Simulation summary

According to MACE-MPA-0 (machine-learned potential), Al₅CoNi₄ [P3m1] has an enthalpy of formation of -0.21 eV/atom.